[DFT-PBEsol] Co1 S1 Te1, ultrathin sheet (remark: doubtful): work function φ = 4.3 eV
[MVS] (0001)-oriented Al4 Ir2 Mn1 surface [R-3m], 6.7 Å film (remark: doubtful): work function φ = 4.3 eV
[DFT-r2SCAN] (11-20)-oriented Ge1 Ni1 Sr2 surface [R3m], 6.3 Å film: work function φ = 2.8 eV
[DFT (LDA)] (101)-oriented Cu1 Sc1 Y1 surface [P4/nmm], 11.1 Å film: work function φ = 3.0 eV
[DFT-HSE06] Ca5LaN4 [C2/m], (010) surface, 7.2 Å film: work function φ = 2.2 eV
[DFT-PBEsol] (11-20)-oriented Au1 Co1 In3 surface [P3m1], 6.7 Å film: work function φ = 4.4 eV
[r2SCAN+D3(BJ)] In4 S1 Se3, Cl at the Se position (site 3 of 3) in a sheet, 1 in 12 (remark: doubtful): work function φ = 4.1 eV
[r2SCAN+rVV10] (100)-oriented N1 Ni1 Si1 Y1 surface [P4/nmm], 9.0 Å film: work function φ = 3.7 eV
[BEEF-vdW] (11-20)-oriented Hf1 In1 N1 Ti1 surface [P-3m1], 7.9 Å film: work function φ = 3.7 eV
[DFT-PBEsol] (110)-oriented Ba1 Ir1 P1 surface [Cmce], 9.1 Å film: work function φ = 3.0 eV
[DFT-r2SCAN] Ge1 Ni2 Y1, (10-10) slab, about 10 Å thick (on the ordered crystal's own axes), with Pt for the outermost Ni: work function φ = 3.7 eV
[DFT-r2SCAN] (11-20)-oriented Co2 Ru5 surface [R-3m], 6.6 Å film: work function φ = 4.4 eV
[DFT-HSE06] (110)-oriented Rh2 Sc1 Zr1 surface [Fm-3m], 11.4 Å film: work function φ = 4.1 eV
[DFT-PBEsol] (10-10)-oriented O1 Pb2 Ti6 surface [P-3m1], 15.4 Å film: work function φ = 4.1 eV
[DFT-r2SCAN] In1 Mg2 N1, (11-20) slab, about 8 Å thick (on the ordered crystal's own axes), with Sc for the outermost In: work function φ = 3.6 eV
[DFT-PBEsol] Ti4SnC2P [P-6m2], (11-20) surface, 7.9 Å film: work function φ = 3.9 eV